porous organosilicate glass (SiCOH) with two methyl groups to three Si (modelled as Si27C18O45H54), reaction Si-CH3 + HCl → Si-Cl + CH4 of one molecule with one Si-CH3 bond, at one 1.84 Å bond picked for a low product, with the attacked Si bonded to 3 O and 1 C, and the leaving C to 3 H and 1 Si at angles of 110°, 111° and 111° to the bond, at the transition state; r2SCAN+rVV10 (remark: the glass is a bond-switching model); imaginary wavenumber with the rest of the glass held still 285 cm-1; distance from the attacked Si to the leaving C 2.25 Å; distance from the attacked Si to the molecule's Cl 2.73 Å; distance from the molecule's Cl to the transferred H 1.85 Å; distance from the leaving C to the transferred H 1.21 Å